Within DFT (PBE), ZrHfSiGe in Pmm2 (using the ZrTiSiGe cell parameters) is found to have a D(E) averaged from about 0.2 eV below to about 0.2 eV above EF of 0.399 states/eV per atom. La₂Mn₂I in P6̄m2 was studied in DFT (PBE), where its D(E) averaged from about 0.2 eV below to about 0.2 eV above EF equals 1.086 states/eV per atom. Within DFT (r2SCAN), Zr2AgCu3 in P3m1 (on the lattice of Ti2AgCu3) is found to have a D(E) averaged from about 0.2 eV below to about 0.2 eV above EF of 0.498 states/eV per atom. Within DFT (PBEsol), MnCuCd₂ in P4/mmm ((001)-plane biaxial strain: +1.2%) is found to have a D(E) averaged from about 0.2 eV below to about 0.2 eV above EF of 0.638 states/eV per atom, an electron spin polarization in an energy window around EF of -52.96 % and a highest spin magnetic moment among all atomic sites of 3.811 Bohr magnetons. Within DFT (r2SCAN), AuAgSn2 in Pmma is found to have a D(E) averaged from about 0.2 eV below to about 0.2 eV above EF of 0.324 states/eV per atom. Within DFT (PBE), Pb₅In₃ in P3m1 is found to have a D(E) averaged from about 0.2 eV below to about 0.2 eV above EF of 0.558 states/eV per atom. Within rVV10, Ag₂CdSnO₄ in P4mm is found to have a D(E) averaged from about 0.2 eV below to about 0.2 eV above EF of 0.337 states/eV per atom. Within WC, CuCdInO₃ in P3m1 is found to have a D(E) averaged from about 0.2 eV below to about 0.2 eV above EF of 0.365 states/eV per atom. In₂Ga₂SbBi₃ in Pm ((001)-plane biaxial strain: -1.2%) was studied in DFT (PBEsol) (remark: doubtful), where its D(E) averaged from about 0.2 eV below to about 0.2 eV above EF equals 0.311 states/eV per atom. NbMoRu₂ in P4/mmm ((100)-plane biaxial strain: +1.5%) was studied in DFT (PBEsol), where its D(E) averaged from about 0.2 eV below to about 0.2 eV above EF equals 1.130 states/eV per atom and its average in-plane stress (σxx + σyy)/2 (tensile > 0) equals 6.388 GPa. Within DFT (PBE), BaMnAu₂ in P4/mmm is found to have a D(E) averaged from about 0.2 eV below to about 0.2 eV above EF of 0.666 states/eV per atom, a Fermi velocity averaged over the Fermi surface of 4.815 10⁵ m/s, an electron spin polarization in an energy window around EF of -42.96 % and a highest spin magnetic moment among all atomic sites of 3.959 Bohr magnetons. Pd₄GeSi₃ in Pm ((010) plane strained biaxially by -3%, remaining dimensions unchanged) was studied in DFT (PBE), where its D(E) averaged from about 0.2 eV below to about 0.2 eV above EF equals 0.232 states/eV per atom, its E_strained − E_unstrained equals 29.55 meV per atom and its average in-plane stress (σxx + σyy)/2 (tensile > 0) equals -11.05 GPa. Within PBE+D3(BJ), SbNbAs₂Cl₂ in P6̄m2 is found to have a D(E) averaged from about 0.2 eV below to about 0.2 eV above EF of 0.539 states/eV per atom. Within revPBE, TaNb₂ZrN₄ in R3m is found to have a D(E) averaged from about 0.2 eV below to about 0.2 eV above EF of 0.429 states/eV per atom. W₃Mo₄ in R3m was studied in DFT (PBEsol), where its D(E) averaged from about 0.2 eV below to about 0.2 eV above EF equals 0.545 states/eV per atom. Within SCAN, TaW₄Mo₃ in Cmmm is found to have a D(E) averaged from about 0.2 eV below to about 0.2 eV above EF of 0.421 states/eV per atom. Within AM05, La2MoSbSe2 in P-4m2 (at 3 GPa) is found to have a D(E) averaged from about 0.2 eV below to about 0.2 eV above EF of 0.818 states/eV per atom. WHfSTe₃ in P3m1 (using the WMoSTe₃ cell parameters) was studied in rVV10, where its D(E) averaged from about 0.2 eV below to about 0.2 eV above EF equals 0.637 states/eV per atom. Ti₃CN₂ in I4/mmm (using the Hf₃CN₂ cell parameters) was studied in DFT (LDA), where its D(E) averaged from about 0.2 eV below to about 0.2 eV above EF equals 0.441 states/eV per atom. Within DFT (PBE), CrMoN2 in P3m1 (+2.25% shear strain between [11-20] and [0001]) (remark: doubtful) is found to have a D(E) averaged from about 0.2 eV below to about 0.2 eV above EF of 0.580 states/eV per atom, an E_strained − E_unstrained of 2.961 meV per atom and a τ of 4.582 GPa. Within WC, L12-ordered CuAu₃ (remark: doubtful) is found to have a D(E) averaged from about 0.2 eV below to about 0.2 eV above EF of 0.248 states/eV per atom and a Fermi velocity averaged over the Fermi surface of 9.336 10⁵ m/s. TaSiCSn in Pmm2 (pressure: 10 GPa) was studied in DFT (PBEsol), where its D(E) averaged from about 0.2 eV below to about 0.2 eV above EF equals 0.456 states/eV per atom. Within DFT (PBE), HfTaSnS₆ in P3m1 (pressure: 4 GPa) is found to have a D(E) averaged from about 0.2 eV below to about 0.2 eV above EF of 0.248 states/eV per atom. Within DFT (r2SCAN), KLaNb₂O₆ in P4/mmm is found to have a D(E) averaged from about 0.2 eV below to about 0.2 eV above EF of 0.277 states/eV per atom.